Calculated properties

When a Li dopant on an In site (Li_In) in bixbyite diindium trioxide (q = -2, point group C2) is calculated with HSE06 at r²SCAN's lattice, the mean distance from Li to 2 O neighbours (for the defect's Li) is 2.067 Å.